{"compound": "Al3Au2Y2", "space_group": "#12", "method": "r²SCAN", "density of states at the Fermi level [per eV per atom]": 0.30}
{"compound": "Nb2V3Ir", "space_group": "P63/mmc", "method": "r²SCAN", "density of states at the Fermi level [per eV per atom]": 0.89}
{"compound": "MnRh3Y2", "space_group": "#166", "method": "r²SCAN", "density of states at the Fermi level [per eV per atom]": 0.52}
{"compound": "CrMnSe4", "space_group": "#10", "method": "r2SCAN+rVV10", "density of states at the Fermi level [per eV per atom]": 0.33}
{"compound": "ordered MgIn0.5Ga1.5", "space_group": "#15", "method": "r²SCAN", "density of states at the Fermi level [per eV per atom]": 0.38}
{"compound": "Au3In4", "space_group": "#12", "method": "r²SCAN", "density of states at the Fermi level [per eV per atom]": 0.36}
{"compound": "YSc3Fe8", "space_group": "R3m", "method": "r²SCAN", "density of states at the Fermi level [per eV per atom]": 0.85}
{"compound": "B2In5Pt6", "space_group": "#189", "method": "r²SCAN", "density of states at the Fermi level [per eV per atom]": 0.21}
{"compound": "Al6Ga2Sc", "space_group": "#12", "method": "r²SCAN", "density of states at the Fermi level [per eV per atom]": 0.44}
{"compound": "CuPd3Sb8", "space_group": "#148", "method": "r²SCAN", "density of states at the Fermi level [per eV per atom]": 0.34}
{"compound": "Al2Pd3Sr", "space_group": "#63", "method": "r²SCAN", "density of states at the Fermi level [per eV per atom]": 0.39}
{"compound": "BaCaSn", "space_group": "P-62m", "method": "r²SCAN", "density of states at the Fermi level [per eV per atom]": 0.013}